First-principles data

Task: estimate the r²SCAN+rVV10//rev-vdW-DF2 result for OH on Hf/N-terminated HfN(100) (remark: the same calculation in rev-vdW-DF2 missed its lab check; the program warned about an electronic state).
Answer: E_f (vs. H2O(g), H2(g)) -1.98 eV

Task: estimate the HSE06 on r²SCAN geometries result for an O atom (bonded to 3 In and 1 Zn; 2.74 Å from the defect) at interstitial H (charge +1; as a hydroxyl; nearest metals Zn at 2.3 Å, Zn at 2.5 Å, In at 2.5 Å, In at 2.6 Å and In at 2.8 Å) in a-InGaZnO4 (remark: such values missed their lab check; a learned potential made the glass).
Answer: C_Q (e²qQ/h) of ¹⁷O -2.98 MHz

Q: What does r²SCAN+rVV10 give for a loss peak (mostly the O-H stretch of hydrogen-bonded OH bonded to two Al and Hf; the lower in wavenumber of 2 such) in the infrared difference spectrum (after less before, reacting groups only, field normal to the surface, 20 cm-1 line width) of the step O-HfCl3* + H2O → O-HfCl2(OH)* + HCl (earlier: HfCl4 binds at O-H and loses Cl as HCl) on hydroxyl-terminated α-Al2O3(0001) (15.3 μ-OH/nm²) (1.4 nm² cell) (remark: not checked against measurements; the product may have lower forms)?
A: The IR int. loss (normalized per cell, height-matched single line) is 2.6 km/mol.

Task: estimate the transition-state theory on rev-vdW-DF2//r²SCAN+rVV10 result for tricarbonyl(trimethylenemethane)ruthenium adsorbed on a full inhibitor layer of pentanenitrile (bound by BuCN → C5H8N* + ½ H2; 2.5 per nm²), less one molecule per cell, on clean Ru(0001) surface (1.57 nm² cell) (remark: not checked against measurements; with estimated vibrations).
Answer: Arrhenius activation energy of molecular desorption at 250 °C 2.84 eV, lg(k_des/s⁻¹), molecular desorption, T = 150 °C -15.7, lg(k_des/s⁻¹), molecular desorption, T = 250 °C -9.2 and lg(k_des/s⁻¹), molecular desorption, T = 350 °C -4.8

Task: estimate the ωB97M-V/SMD//B3LYP-D4 with 12 explicit outer waters result for [Ru(NO3)(H2O)5]⁺(aq) (octahedral, singlet, ligand bound by 1 O; ligand, in any protonation state: nitrate).
Answer: intrinsic atomic orbital charge summed over the explicit outer waters 0.42 e

Q: What does RPBE//r²SCAN+rVV10 give for the ligand transfer F* + BBr3 → Br* + BFBr2, which hands Br to a top Al atom (originally bonded to 5 F) on fivefold-coordinated site on the α-AlF3 (01-12) surface (1.92 nm² cell) (remark: r2SCAN+rVV10 missed its lab check on barriers; a lower path may exist)?
A: The activation energy from the adsorbed state is 0.37 eV, the transition-state energy relative to the separated reactants is 0.64 eV and the backward barrier from the adsorbed product state is 0.60 eV.

Q: What does HSE06 + transition-state theory with r²SCAN prefactors give for a V_O+2H complex in a-InGaZnO (In:Ga:Zn = 3:1:2) (mean over sites) (remark: a learned potential made the glass; not checked against measurements; in r2SCAN it would probably ionise first at some sites; a larger cell would probably lower r2SCAN's barrier at most sites)?
A: The decimal logarithm of the per-second rate of the lowest-barrier step from two metal-bonded H to H2 at 100 °C, charge 0 is -1.3, the decimal logarithm of the per-second rate of the lowest-barrier step from two metal-bonded H to H2 at 250 °C, charge 0 is 2.8 and the decimal logarithm of the per-second rate of the lowest-barrier step from two metal-bonded H to H2 at 400 °C, charge 0 is 5.1.

Task: estimate the ωB97M-V//ωB97X-D3(BJ) result for gaseous Co(CO)(N2) (name: carbonyl(dinitrogen)cobalt) (remark: not checked against measurements).
Answer: adiabatic ionisation energy 6.50 eV

Q: What does rev-vdW-DF2 give for the band of the N-C stretch of CH2 bonded to C and N (mixed with the N-C stretch of CH3 bonded to N; skeletal bend at Hf bonded to three N and O; one mode per cell) at the reacting site after the step O-H* + Hf(NEtMe)4 → O-Hf(NEtMe)3* + HNEtMe on Si(100)-(2×1) with 0.5 ML OH and 0.5 ML H (one of each on every dimer, OH all on one side of the row) (1.2 nm² cell) (remark: the product may have lower forms)?
A: The average length of the stretching bonds is 1.476 Å.

Q: What does r²SCAN+rVV10 give for magnesium-doped Hf0.5Zr0.5O2 in the polar Pca2_1 phase, Mg on 3.12% of cation sites with compensating V_O on 1.56% of O sites ((111) film at 0% biaxial strain, one quasi-random Zr16Hf15MgO63 cell, single domain, axis 1 the long one and 3 along the polarization as counted from fluorite)?
A: The electronic (clamped-ion) part of the piezoelectric coefficient e33 is 0.60 C m⁻², the ionic contribution to the piezoelectric coefficient e33 is -1.96 C m⁻² and the frozen-ion elastic constant C33 is 432 GPa.

Task: estimate the ωB97M-V/SMD//B3LYP-D4 result for aqueous-phase scission of the silicon–oxygen bond in Si(OSiH3)2(OH)-OSiH3 (a molecular model for SiO2) by the HF2⁻ ion (3 further explicit waters, etchant at 1 mol/L, associative path) (remark: this method missed its lab check).
Answer: Gibbs free energy of association of the separated reactants into the reactant complex at 25 °C 20.0 kJ mol⁻¹, relative Gibbs free energy of TS1 (Si-F bond forming and 2 H transfers, 25 °C, separated reactants set to zero) 44.5 kJ mol⁻¹, ΔG of the first intermediate (adduct) vs. separated reactants at 25 °C 31.3 kJ mol⁻¹, free energy of the hydrogen-transfer transition state TS2 with respect to the isolated reactants at 25 °C 39.1 kJ mol⁻¹, ΔG(separated reactants → adduct Int2) at 25 °C 35.6 kJ mol⁻¹ and relative Gibbs energy of TS3 (Si-O scission, 25 °C, separated reactants = 0) 43.7 kJ mol⁻¹

Q: What does r²SCAN give for a Na atom occupying a Ca lattice site (Na(Ca)) in calcium fluoride CaF2 (Fm-3m) (in its lowest form at each charge) (remark: not checked against measurements)?
A: The triply degenerate eigenvalue of the elastic dipole tensor (q = -1, EF = Ev, > 0 for dilatation of the crystal) is 2.0 eV.